DFT results

We ran r²SCAN+rVV10 on Ni2KO4 [Pmmn] and found that its calculated direct band gap is 0.24 eV.

We ran r²SCAN+U on FeNa2KF6 [C2/m] and found that its calculated direct band gap is 2.60 eV.